First-principles data

| formula | system | method | remark | result |
|---|---|---|---|---|
| CH3CHCH2 adsorbed on Rh(111) precovered with 9.9 CO per nm² | 1.01 nm² cell | rev-vdW-DF2 | this method missed its lab check on clean surfaces | adsorption energy (negative values indicate binding) -0.43 eV; adsorption energy relative to that on the clean surface (positive = destabilized) 0.84 eV |
| gaseous TaO(NH2)3 | name: triamidooxotantalum | B2GP-PLYP-D3(BJ)//ωB97X-D3(BJ) | not checked against measurements; the ion is at best metastable; a dipole-bound anion wouldn't show in this basis | adiabatic electron affinity (AEA) -0.42 eV |